DFT results

compound & functional & remark & result \\
\hline
a-Se₆₀Te₃₀Ge₁₀ & r²SCAN with HSE06's shift & a learned potential made the glass; this method failed a lab check: Tauc gap, between like materials & calculated Tauc gap 1.08 eV \\
amorphous Fe55Co34B11 & r2SCAN & a learned potential made the glass & density 7.872 g/cm3; average coordination number Z 12.4; average nearest-neighbor bond length 2.502 Å; energy of formation ΔEf 0.0421 eV atom⁻¹ \\
a-Ge₁₀As₁₀Sb₃₅Se₄₅ (at.%) & r²SCAN+rVV10 & a learned potential made the glass & density 5.197 g/cm3; Young's modulus 23.2 GPa; average coordination number Z 2.72; average nearest-neighbor bond length 2.612 Å; energy of formation ΔEf -0.0996 eV atom⁻¹ \\
amorphous Si26Te50S24 & r²SCAN+rVV10 & a learned potential made the glass & density 3.850 g/cm3; Young's modulus 13.9 GPa; average coordination number Z 2.56; average nearest-neighbor bond length 2.434 Å; energy of formation ΔEf -0.195 eV atom⁻¹ \\
a-Si₀.₆₉B₀.₃₁O₁.₄₆N₀.₂₆ & r2SCAN & a learned potential made the glass & εs 3.83 \\
a-Ge₁₀Si₁₅Te₄₀Se₃₅ (at.%) & r²SCAN with HSE06's shift & a learned potential made the glass & real part of the refractive index at 1550 nm 3.049 \\
a-Hf₀.₆₅Lu₀.₃₅O₀.₇₃N₀.₇₃ & r²SCAN+rVV10 & a learned potential made the glass & density 9.956 g/cm3; Young's modulus 159 GPa; mean cationic coordination number ⟨CN⟩ 5.71; average nearest-neighbor bond length 2.181 Å; energy of formation ΔEf -2.71 eV atom⁻¹ \\
amorphous Si54La35Mg11 oxide & r²SCAN with HSE06's shift & a learned potential made the glass & real part of the refractive index at 633 nm 1.738 \\
a-In₁₁As₂₃Te₃₉Se₂₇ (at.%) & r²SCAN with HSE06's shift & a learned potential made the glass & real part of the refractive index at 1550 nm 3.825 \\
a-Si₀.₈₆Al₀.₁₄O₀.₅₉N₀.₈₉ & r²SCAN+rVV10 & a learned potential made the glass & density 2.784 g/cm3; Young's modulus 176 GPa; mean cationic coordination number ⟨CN⟩ 4.00; average nearest-neighbor bond length 1.724 Å; energy of formation ΔEf -1.75 eV atom⁻¹ \\
a-La₂O₃–Nb₂O₅ (60 mol% La₂O₃, 40 mol% Nb₂O₅) & r²SCAN with HSE06's shift & a learned potential made the glass & calculated Tauc gap 4.71 eV; real part of the refractive index at 633 nm 2.078 \\
a-Si₀.₅₇Y₀.₃Al₀.₁₃O₁.₃N₀.₃₂ & r2SCAN & a learned potential made the glass & εs 9.79 \\